First-principles data

r2SCAN shifted to the HSE06 gap run on monoclinic BiSmNa2S4 (space group P2/m, No. 10) finished: refractive index in the long-wavelength limit = 2.54, optical dielectric constant = 6.45, real refractive index (589 nm) = 2.74, optical birefringence (λ → ∞) = 0.187, birefringence at 589 nm = 0.256, Abbe number = 9.5
DFT (r2SCAN) run on monoclinic IrMg5 (space group C2/m, No. 12) finished: mean Bader effective charge QB of Mg = 1.00 e, mean Bader effective charge QB of Ir = -4.87 e
DFT (r2SCAN) run on Sr2AgAu4Ge3 (space group P-4m2) finished: resistivity–mean free path product along the worst axis = 28.3 ×10⁻¹⁶ Ω m²
DFT (r2SCAN) run on orthorhombic CrLa4OSe6 (space group Pmn2_1, No. 31) finished: me*[001] = 2.5 m0, electron effective mass along a = 12 m0, effective electron mass in the b direction = 38 m0
DFT (r2SCAN) run on orthorhombic In2Pt3Sc (space group Cmmm, No. 65) finished: formation energy = -0.83 eV/atom
r2SCAN+rVV10 shifted to the HSE06 gap run on monoclinic PuTbNa2Te4 (space group P2/m, No. 10) (remark: 4f levels left out) finished: theoretical absorption onset energy minus bandgap = 0.07 eV, photon energy hν at the 10 per micron onset of direct absorption = 2.55 eV, α_dir(589 nm) = 3.4 per μm, ideal PCE at 0.5 μm absorber thickness (direct transitions only) = 24.5 %
DFT (r2SCAN) run on tetragonal CoFeTi2Sb2 (space group P-4m2, No. 115) finished: electric field gradient (EFG) Vzz at titanium nuclei = 0.14 ×10²¹ V/m², Ti-site field-gradient asymmetry parameter = 0.05, magnitude of the Ti quadrupole coupling constant = 0.842 MHz, highest zero-field quadrupole resonance frequency of the Ti nuclei = 0.180 MHz, electric field gradient (EFG) Vzz at iron nuclei = 1.58 ×10²¹ V/m², Fe-site field-gradient asymmetry parameter = 0.00
DFT (r2SCAN) run on tetragonal PtNiBaGe2 (space group I-4m2, No. 119) finished: real part of the dielectric constant at a wavelength of 633 nm = -4.5, imaginary part of the dielectric function at 633 nm = 9.1